With HSE, we obtain for Zr2GeS5Te [Cm, monoclinic] (remark: doubtful: it includes the strain energy of another functional's geometry) an E_mix (ref. Ge3S5Te and Zr3S5Te, both P31m) of 32.91 meV per atom. With r²SCAN+SOC, we obtain for ZrGe2S5Te [Cm, monoclinic] (remark: doubtful: it includes the strain energy of another functional's geometry) an E_mix (ref. Ge3S5Te and Zr3S5Te, both P31m) of 45.46 meV per atom.